Calculated properties

formula & symmetry & system & method & result \\
\hline
SnGe$_4$O$_5$ & C2/m & - & HSE06 & calculated energy band gap 0.00 eV \\
Ti$_3$NbCoAl$_5$ & P4mm & -3% uniaxial strain along [001], other dimensions held & r2SCAN & mean NN distance 2.683 Å; d$_{min}$(Co–first shell) 2.421 Å; longest Co–X distance (X = first-shell neighbor) 2.424 Å \\
Li4MnVAs3O12 & P1 & - & r2SCAN & Debye characteristic temperature from elastic data 459.8 K \\
TaNbC$_2$ & Pm & - & SCAN & DOS within ~0.4 eV of E$_F$ 0.326 states/eV per atom \\